- InMe3 adsorbed on fluorinated bixbyite In2O3(111), with 10.1 F per nm², coverage 0.56 per nm², intact: r2SCAN+rVV10 (remark: partly dissociated, with a bond stretched by over 18%; the gap nearly closes, so it's sensitive to the cell and method; one of several forms of this termination; at best metastable, as a reacted form is lower in r2SCAN+rVV10) shortest interfacial In-F bond, adsorbate In to substrate F 2.15 Å, largest adsorption-induced change in In-C bond length 0.568 Å, largest adsorption-induced change in C-H bond length -0.012 Å
- reaction Mo((CH3)3CN)* → Mo(CH3C(CH2)(CH3)N)* + H* on Mo/N-terminated β-Mo2N(001): optB88-vdW//rev-vdW-DF2 (remark: the same calculation in rev-vdW-DF2 missed its lab check; the program warned about an electronic state) barrier height from the adsorbed reactant to the transition state 0.91 eV
- cubic C in Fd-3m, substitutional vanadium, in its lowest form at each charge: DD-r2SCAN (0/-) level relative to the valence band maximum 3.07 eV, shift per unit pressure of the (0/-1) defect level measured from the valence band edge, E_T − E_V 3 meV/GPa, pressure coefficient of the (0/-1) transition level relative to the conduction band, as depth below the CBM 2 meV/GPa
- gas-phase dissociative ionization e⁻ + SiH3(OiPr) → SiH2(OiPr)⁺ + H + 2 e⁻: ωB97M-V//ωB97X-D3(BJ) (remark: not checked against measurements) thermochemical onset at 0 K 10.60 eV
- Al in Fm-3m, Re on Al's site: PBEsol + defect scattering theory dρ_0/dc (c → 0) 7.12 μΩ cm per at.%
- wurtzite GaN with Lu on 8.33% of the cation sites, (0001) film at +2% biaxial strain, one quasi-random Ga44Lu4N48 cell: r2SCAN (remark: the same calculation in r2SCAN+rVV10 missed its lab check) ion-clamped dielectric constant perpendicular to c 5.68, ε∞ (E ∥ c) 5.71
- the gas-phase dissociation TaClBr2⁻ → TaBr2⁻ + Cl: ωB97M-V//ωB97X-D3(BJ) (remark: not checked against measurements; a ground state's spin is unsure) E_diss at 0 K 4.53 eV
- one Co atom on free-standing graphene with a Stone-Wales defect, at the transition state for passing through: r2SCAN+rVV10 vertical distance from the sheet midplane 0.93 Å, Bader effective charge of Co, positive for electron loss 0.72 e, m_Hirshfeld(Co) 0.05 Bohr magnetons, total spin magnetic moment 1 Bohr magnetons, nearest-neighbour Co–C distance 1.80 Å, E_def of the sheet 6.69 eV
- interstitial hydrogen in amorphous indium gallium oxide (In:Ga = 1:2), 180-atom sample no. 5: DD-PBE0 + transition-state theory with r2SCAN prefactors (remark: a learned potential made the glass; the activation energy is too high, to judge by measurements) effective activation energy of defect diffusion, charge state +1, 100 to 400 °C 1.35 eV, Arrhenius pre-exponential of the diffusivity as log10(D_0 in cm²/s), q = +1, T = 100–400 °C -0.6
- orthorhombic Si2Ti in Fddd, free-standing [100] NW (diameter 0.47 nm), with a the shortest axis and c the longest, 6 atoms per repeat, as Ti2Si4: r2SCAN (remark: partly reconstructed from the ideal cut; magnetic here, unlike the bulk, perhaps spuriously; another spin state competes) maximum magnetic moment per atomic site 1.28 Bohr magnetons, minimum local magnetic moment (negative if antiparallel to the largest) -0.05 Bohr magnetons, sum of local magnetic moments per 6-atom cell 1.64 Bohr magnetons
- amorphous indium gallium zinc oxide with an atomic ratio of In:Ga:Zn = 1:1:4, O atom (bonded to 1 In and 3 Zn; 3.52 Å from the defect) at an O vacancy (charge +2; the missing O was bonded to 1 In and 3 Zn; nearest metals In at 2.0 Å, Zn at 2.4 Å, Zn at 2.4 Å, Zn at 2.5 Å and Zn at 3.1 Å): r2SCAN (remark: such values missed their lab check; a learned potential made the glass) oxygen-17 quadrupolar coupling C_Q 1.35 MHz, electric field gradient asymmetry parameter 0.89
- amorphous In-Ga-Zn oxide (In:Ga:Zn = 1:4:1), Ga atom (bonded to 5 O; 3.68 Å from the defect) at interstitial H (charge -1; as a hydroxyl; nearest metals Ga at 2.4 Å, Ga at 2.5 Å, In at 2.6 Å, Ga at 2.7 Å and In at 2.9 Å): HSE06 on r2SCAN geometries (remark: such values missed their lab check; a learned potential made the glass; metals trap two of the electrons, and in HSE06 such forms are almost never as stable as charge +1; includes a lasting rearrangement of the glass) C_Q (e²qQ/h) of ⁷¹Ga 11.9 MHz
- amorphous indium gallium zinc oxide with an atomic ratio of In:Ga:Zn = 2:2:1, In atom (with a share of the trapped electrons; neighbours O at 2.10, 2.15, 2.21 and 2.53 Å; nearest metal In at 2.83 Å; 4.74 Å from the defect) at interstitial H (charge -1; as a hydroxyl; nearest metals Ga at 2.4 Å, In at 2.6 Å, In at 2.7 Å, In at 3.2 Å and In at 3.2 Å): LAK on r2SCAN geometries (remark: such values missed their lab check, which had only other elements; a learned potential made the glass; metals trap two of the electrons, and in HSE06 such forms are almost never as stable as charge +1; includes a lasting rearrangement of the glass) ¹¹⁵In NMR quadrupolar coupling parameter C_Q -302 MHz, electric field gradient asymmetry parameter 0.12
- α-cristobalite SiO2(101) surface with 4.9 single silanol groups per nm², N atom (in C7H12HfNO2; bonded to 2 C and Hf; accepting an H bond from O) of the adsorbed product of the step O-Hf(C5H5)(NMe2)2* + H2O2 → O-Hf(C5H5)(NMe2)(OOH)* + HNMe2 (earlier: HfCp(NMe2)3 binds at O-H and loses NMe2 as HNMe2), coverage 0.61 per nm²: PBEsol ΔSCF on r2SCAN+rVV10 geometries (remark: its lab check passed, but had no case like this; the product may have lower forms) binding energy E_b of the nitrogen 1s level with respect to the vacuum level of the surface without adsorbates (calibrated to one measured line) 403.40 eV
- Si(100)-(2×1), with one Cl on each dimer atom, O atom (in C4H10AlO; bonded to C and Al) of reacted AlMe2(OiPr) (split into C4H10AlClO (with Cl from the slab, with no bond to the surface) and CH3 (on Si)), coverage 0.85 per nm²: HSE06 ΔSCF on r2SCAN+rVV10 geometries (remark: its lab check passed, but had no case like this; other products may be lower) binding energy E_b of the oxygen 1s level with respect to the vacuum level of the surface without adsorbates (calibrated to one measured line) 536.22 eV
- the reaction Al(CH3CH(CH2)CH3)* → Al* + CH3CH(CH2)CH3* on Al/Co-terminated CoAl(110): r2SCAN+rVV10//rev-vdW-DF2 (remark: this method puts whole depositions too far uphill; the slab's lower magnetic state isn't used) ΔE_r (each adsorbed species calculated separately) 0.51 eV